Ag3AuO2 (R-3m); hybrid DFT (HSE06); calculated direct gap Eg^dir 1.61 eV; calculated SOC-corrected band gap 1.62 eV; calculated lowest direct energy gap with spin–orbit effects 1.68 eV
Y4AgSeS2 (P2/m); DFT (r2SCAN); average Bader volume of Ag 33.3 Å3; average Bader volume of Y 16.0 Å3; average Bader volume of Se 31.5 Å3; average Bader volume of S 27.7 Å3
Y5BiTe5 (C2/m); r2SCAN+rVV10; intraband plasma frequency 3.32 eV; Fermi velocity vF (rms) 6.44 ×10⁵ m/s; interconnect figure of merit ρλ 29.7 ×10⁻¹⁶ Ω m²; ωp,min 2.94 eV; ħω_p (max) 3.62 eV; resistivity × MFP along the best axis 25.8 ×10⁻¹⁶ Ω m²
SrRuO3 (SRO) (C222_1); hybrid DFT (HSE06); calculated direct gap Eg^dir 1.34 eV